When MgRuO4 in Pnc2 (-0.8% biaxial strain in the (001) plane) is calculated with r2SCAN, the longest center-to-vertex distance in the Mg coordination polyhedron is 2.084 angstrom and the relative change in the (001) interplanar spacing is 1.795 %.

When RuNbCN in Amm2, No. 38 (lattice fixed to that of RuMoCN) is calculated with HSE06, the calculated VBM–CBM gap is 0.00 eV.

We ran PBEsol on La4N2S3 in C2/c, No. 15 (+3% strain along the [010] axis, no transverse cell relaxation) and found that its frequency of the lowest Γ-point optical mode (negative values denote imaginary frequencies) is 68.47 cm^-1, its relative permittivity εr (electronic contribution, averaged over directions) is 7.161 and its isotropically averaged refractive index n(λ → ∞) is 2.676.

When ZrSe in Pnma, No. 62 (lattice fixed to that of TiSe) is calculated with HSE06, the DOS within ~0.4 eV of EF is 0.257 states/eV per atom.